polar orthorhombic (Pca21) HfO2 with Gd on 6.25% of the cation sites and compensating vacancies on 1.56% of the O sites, clamped to the polar phase's (001) plane at +1% biaxial strain, in its own lowest orientation, one quasi-random Hf30Gd2O63 cell / r²SCAN+rVV10 / Bader charge of Gd (average) 2.20 e / Bader charge of Hf (average) 2.73 e / Bader charge of O (average) -1.37 e
hydroxylated (101) surface of α-cristobalite SiO2, 4.9 OH nm⁻², all single silanols, reaction O-Cu(hfac)* + H2O → O-Cu(OH)* + Hhfac (co-reactant's ligand exchange; following O-H* + Cu(hfac)2 → O-Cu(hfac)* + Hhfac; the grafted Cu is bonded to one O of the surface), surface cell area 1.63 nm² / r²SCAN+rVV10 / ZPE(TS) − ZPE(adsorbed state) -0.16 eV / change in the transition-state energy on including ZPE, versus separated reactants -0.03 eV / ZPE shift of the initial-state adsorption energy (before reaction) 0.14 eV / ΔZPE of reaction (separated reactants → separated products) 0.10 eV
I adsorbed on clean Si(111)-2×2 (adatom and rest-atom structure), 3.9 atoms/nm², removal of one surface atom as SiI2(g), surface unit cell of 1.53 nm² / HSE06//r²SCAN+rVV10 (remark: not checked against measurements; a rebuilt layer, which a real surface needn't reach; an upper bound) / energy of removal at the most favourable site found, using surface ligands where any are needed 4.32 eV
MoSi2 [I4/mmm], interstitial S, most stable site, S next to 3 Si and 3 Mo, host Si displaced off the lattice sites, S taken from H2S with release of H2 / r²SCAN (remark: not checked against measurements) / dissolution energy neglecting zero-point vibrations 6.71 eV / ZPE-corrected solution energy 6.65 eV
hexagonal GeO2, nitrogen substitutional on oxygen complexed with an aluminum substitutional on germanium, charge +1, spin 1/2, about C1 symmetry, nucleus: Al with 3 O at 1.68 to 1.89 Å and 1 N at 1.94 Å, part of the defect, 1.94 Å from the atom with the most spin / DD-PBE0 on HSE06 geometries (remark: the isotropic part lacks core polarization) / isotropic hyperfine parameter a for ²⁷Al -21.4 MHz / axial part b of the aluminum-27 hyperfine interaction (A∥ = A_iso + 2b) 1.65 MHz
monoclinic HfO2 [P21/c], tantalum substitutional on hafnium complexed with an indium substitutional on hafnium, charge-state-specific ground-state geometry / HSE (remark: the supercell may bias an open shell's anisotropy; not checked against measurements) / ∂E^f/∂ε_biax, (001) plane, tensile ε > 0, q = -1, EF = VBM -28 meV/% / slope of defect formation energy vs. tensile strain, uniaxial stress along [100], charge -1, Fermi level at the valence band edge -47 meV/%
gaseous Te(iPr)Cl, name: chloro(isopropyl)tellurium / binary-encounter-Bethe (BEB) theory on G0W0 levels//ωB97X-D3(BJ) (remark: not checked against measurements) / total ionization cross section at an incident electron energy of 70 eV 17.8 Å² / total ionization cross section at an incident electron energy of 100 eV 16.8 Å² / total ionization cross section at an incident electron energy of 200 eV 12.7 Å² / total ionization cross section at an incident electron energy of 500 eV 7.21 Å² / total ionization cross section at an incident electron energy of 1000 eV 4.30 Å²
the reaction Al(N(CH3)2)* → Al* + N(CH3)2* on Al/Cu-terminated θ-CuAl2(101) / r²SCAN+rVV10//rev-vdW-DF2 (remark: the same calculation in rev-vdW-DF2 missed its lab check) / ETS − EIS, with the adsorbed reactant as initial state 0.71 eV